| Crystal | Symmetry | Case | Method | Volume [Å³ per atom] |
|---|---|---|---|---|
| CdZn | Pm-3m | - | vdW-DF-cx | 17 |
| LaMnNP | P4/nmm | -1.5% biaxial strain in the (001) plane | MACE-MPA-0 (machine-learned potential) | 15 |
| RbAuC2 | P42/mmc | - | HSE06 hybrid DFT | 28 |
| MgLaYAl | F-43m | - | optB88-vdW | 27 |
| Hf3Ga2 | P4/mbm | - | HSE06 hybrid DFT | 19 |
| SrPd5Ge2 | Immm | at 6 GPa | GGA-PBEsol | 17 |
| SrPd2SnP | I4mm | +2.4% biaxial strain in the (001) plane | MACE-MPA-0 (machine-learned potential) | 21 |
| Zr3As4 | I-43d | - | SevenNet-0 (machine-learned potential) | 20 |
| Ge3SeTe2 | P3m1 | - | vdW-DF3-opt2 | 26 |
| Hg4Zn3Te7 | R3m | R3m order with 29% unlike pairs | r2SCAN meta-GGA | 32 |
| CrIr2 | Cmcm | - | GGA-PBEsol | 13 |
| SnGe3 | R3m | at 1.5 GPa | GGA-PBEsol | 25 |